Calculated properties

PET-OMat-S (machine-learned potential) predicts that willemite-II silicon nitride has a total energy with respect to the P63/m structure of 95.34 meV atom⁻¹.